{"formula": "trigonal CdHgBe2Te4", "sg": "P3m1", "xc": "TASK", "me* [m_0]": 0.16}